DFT results

an N dangling bond (backed by two Si and one Ga) with added F near the interface of Si3N4 on the polar faces of GaN, 1.3 Å into the amorphous Si3N4 from interface 1, the Ga face, (0001), of GaN against Si3N4 by DFT-r2SCAN (remark: one site in one model; the carrier is trapped on other atoms nearby; the site was built around H, so may be tight; a lower structure may be missing; the passivant also bonds to other atoms; not checked against measurements) -> binding energy of F relative to a free F atom (positive if bound), charge state 0 before and after binding 1.76 eV
oxygen-vacancy–fluorine complex near the interface of a-Al<sub>2</sub>O<sub>3</sub>-capped β-Ga<sub>2</sub>O<sub>3</sub>(-201), 0.7 Å into the amorphous Al2O3 from interface 2 by HISS (remark: one site in one model; not checked against measurements) -> binding energy of F relative to a free F atom (positive if bound), charge state +1 before and after binding 6.51 eV, binding energy (positive if bound) relative to a free F atom (Fermi level at the CBM of β-Ga2O3) 5.63 eV